DFT results

Q: What does r²SCAN give for RbHfTa₁₆Bi₂ [#99]?
A: The net spin moment is 0.00 μ_B/atom.

Task: estimate the r2SCAN+rVV10 result for RbGe₄Nb₁₆Te₁₆ [#6].
Answer: net spin moment 0.00 μ_B/atom

Task: estimate the r2SCAN+U result for Cu₅GaGe₅BO₁₈ [#1].
Answer: net spin moment 0.00 μ_B/atom

Q: What does r²SCAN give for SrZr₂CN₂ [#166]?
A: The net spin moment is 0.00 μ_B/atom.

Task: estimate the r²SCAN result for NbSb [#194].
Answer: net spin moment 0.00 μ_B/atom

Task: estimate the r2SCAN+rVV10 result for Cu₃PaSe₄ [#215].
Answer: net spin moment 0.00 μ_B/atom

Task: estimate the r²SCAN result for Na₂IrN [#151].
Answer: net spin moment 0.00 μ_B/atom

Task: estimate the r²SCAN result for Y₃Ir₃Si [#12].
Answer: net spin moment 0.00 μ_B/atom

Task: estimate the r²SCAN result for Ti₄MoC₅ [#166].
Answer: net spin moment 0.00 μ_B/atom

Task: estimate the r²SCAN result for Tl₇Sc₉O₂₄ [#2].
Answer: net spin moment 0.00 μ_B/atom

Q: What does HSE give for ZnNi₄O₈ [#166]?
A: The net spin moment is 0.00 μ_B/atom.

Q: What does B3LYP give for Ca₂₆ThC₂₇Se₉ [#156]?
A: The net spin moment is 0.00 μ_B/atom.

Task: estimate the HSE result for CuAlTeS [#9].
Answer: net spin moment 0.00 μ_B/atom

Q: What does r²SCAN give for CaZrN₂ [#141]?
A: The net spin moment is 0.00 μ_B/atom.

Q: What does r²SCAN give for KYZrO4 [P-421m]?
A: The net spin moment is 0.00 μ_B/atom.

Task: estimate the r2SCAN+rVV10 result for Rb₄MgF₆ [#167].
Answer: net spin moment 0.00 μ_B/atom

Task: estimate the HSE result for Cs₁₆PbTh₇Se₂₄ [#8].
Answer: net spin moment 0.00 μ_B/atom

Task: estimate the r2SCANh result for Sr₂SnGe₃(PO₄)₆ [#9].
Answer: net spin moment 0.00 μ_B/atom

Task: estimate the r²SCAN result for Mg₃W₂O₁₀ [#60] (remark: the magnetic order is undecided).
Answer: net spin moment 0.13 μ_B/atom

Q: What does r²SCAN give for KSr₇Ir₄Ta₄O₂₄ [#1] (remark: the magnetic order is undecided)?
A: The net spin moment is 0.02 μ_B/atom.

Q: What does r²SCAN give for Ba₂IrPdB₂N₂ [#115]?
A: The net spin moment is 0.00 μ_B/atom.

Task: estimate the r2SCAN+U result for Mn5O8 [P4332].
Answer: net spin moment 0.69 μ_B/atom

Task: estimate the r2SCAN+rVV10 result for MgSi₈As₁₀ [#12].
Answer: net spin moment 0.00 μ_B/atom

Q: What does r²SCAN give for DyNi4Si [Cmmm] (remark: 4f moments left out)?
A: The net spin moment is 0.00 μ_B/atom.